Simulation summary

When BeMgO2 in R-3m, No. 166 is calculated with DFT-r2SCAN, the net spin moment is 0.00 μB/atom.